Crystal, Symmetry, System, Functional, Remark, Result
NaBiHf2O6, Imm2, "neutral Na interstitial, 30-atom cell", r2SCAN, "doubtful: differences from other cells or methods may come from unequal k-meshes, smearings or other settings", largest spin moment on one atom 0.171 μB
BeZnSe2, "Cm, #8", "neutral Be monovacancy (V_{Be}) (site 2 of 2), vs. pure elements, 32 atoms/cell", SevenNet-l3i5+D3(BJ) (machine-learned potential), -, formation energy 3.06 eV
Y3Ni2Zn, "P4/mmm, #123", -, PBEsol, -, volume 19.6 Å³/atom
TiAuAl, "P63/mmc, #194", "(11-20) slab, t_film = 4.4 Å", LDA, -, work function 4.84 eV
ordered K0.5Na0.5Ta0.5Nb0.5O3, "Pmmm, #47", -, SevenNet-0 (machine-learned potential), doubtful: the cell and its end members may not have kept one structure, energy of mixing from KNaNb2O6 and KNaTa2O6 in the P4/mmm structure 0.872 meV/atom
Ca3MgO4, "Cmmm, #65", "Mg-site In (In_{Mg}), site fraction 1/4", HSE06, -, calculated widest gap near the Fermi level 3.035 eV; calculated gap between filled and empty levels 0.671 eV; net spin moment of the cell 1 μB; largest spin moment on one atom 0.383 μB
Ni2CuAl2, "R3m, #160", "(11-20) slab, t_film = 9.3 Å", LDA, -, work function 4.50 eV
ZrMnFeP2, "I-4m2, #119", "neutral P antisite on the Mn site (P_{Mn}), supercell of 25 atoms", PBEsol+DMFT, -, largest lasting moment of a d shell in the paramagnet 0.168 μB; largest instantaneous moment of a d shell 1.789 μB
Ir2Zn2Ga, P4/mbm, -, OFR2, -, density of states within about 0.4 eV of the Fermi level 0.286 states/eV per atom
ordered CdSe0.25Te0.75, "Pm, #6", "neutral Cd monovacancy (V_{Cd}) (site 6 of 8), supercell of 32 atoms", r2SCAN, -, mean outward shift of the defect site's first shell of neighbours -0.197 Å; largest shift of a host atom 0.338 Å
Zr5Co2Ga, "I4/mcm, #140", "Ga-site Al (Al_{Ga}), site fraction 1/4", PBEsol, -, substitution energy 0.56 eV
Sc3InAl3N7, Cm, "Pb substituting for Sc (site 3 of 3), 1 in 9", PBEsol, -, substitution energy 7.74 eV
ZrSnTe4, "Imma, #74", -, OFR2, -, density of states within about 0.4 eV of the Fermi level 0.512 states/eV per atom
ZrNi5Pt3, "Imm2, #44", -, PBEsol, -, net magnetic moment 0.21 μB/atom
FeIn2O4, "I41/amd, #141", "Fe-site Sb (Sb_{Fe}), site fraction 1/4", PBEsol+DMFT, -, largest lasting moment of a d shell in the paramagnet 3.860 μB; largest instantaneous moment of a d shell 3.880 μB
La2YRh4Sb3, P-4m2, "neutral Rh interstitial, 30-atom cell", r2SCAN, -, density of states within about 0.4 eV of the Fermi level 0.635 states/eV per atom
Mg2LaAs2, "P-3m1, #164", "(10-11) slab, t_film = 10.0 Å", LDA, -, work function 4.47 eV
Na2CrF4, "P21/c, #14", "(010) slab, t_film = 9.4 Å", r2SCAN+rVV10, -, surface energy 0.58 J/m2
ordered HfS1.5Se0.5, "P3m1, #156", "neutral S monovacancy (V_{S}) (site 3 of 3), supercell of 24 atoms", rSCAN, "doubtful: the moment doesn't fit the electron count, so bands are partly filled on this k-mesh", net spin moment of the cell 1.072 μB; largest spin moment on one atom 0.139 μB
AgCu2Al4, "R-3m, #166", -, PET-OMAD-S (machine-learned potential), -, volume 14.7 Å³/atom
Li2RuBr6, "R-3, #148", -, r2SCAN+rVV10, -, largest spin moment on one atom 1.430 μB
Pt11In5, "P2/m, #10", "neutral Pt monovacancy (V_{Pt}) (site 6 of 7), supercell of 32 atoms", PBEsol, -, density of states within about 0.4 eV of the Fermi level 0.440 states/eV per atom
Ti2Ir3Rh3, "P-6m2, #187", "Ti-site Mn (Mn_{Ti}) (site 2 of 2), site fraction 1/6", PBEsol, -, density of states within about 0.4 eV of the Fermi level 0.822 states/eV per atom; spin polarisation near the Fermi level 1.74 %; net spin moment of the cell 1.537 μB; largest spin moment on one atom 2.175 μB
CoGaGe, "P4/nmm, #129", "(100) slab, t_film = 11.8 Å", LDA, -, surface energy 1.34 J/m2